{"compound": "ordered MgTe0.75Se0.25", "space_group": "P-4m2", "method": "r2SCAN+rVV10", "highest phonon frequency [cm-1]": 305, "highest longitudinal phonon frequency at gamma [cm-1]": 305, "mean phonon frequency [cm-1]": 167, "Debye temperature of the mean phonon frequency [K]": 321, "widest phonon gap [cm-1]": 89, "zero point energy [meV/atom]": 31.2}
{"compound": "titanium(IV) oxide", "space_group": "Pnma", "system": "mobile electrons", "method": "r2SCAN with spin–orbit coupling", "Seebeck coefficient at 900 K (doping 1e+18 per cm³) [μV/K]": -800, "Seebeck coefficient at 900 K (doping 1e+19 per cm³) [μV/K]": -601, "Seebeck coefficient at 900 K (doping 1e+20 per cm³) [μV/K]": -403, "Seebeck coefficient at 900 K (doping 1e+21 per cm³) [μV/K]": -209}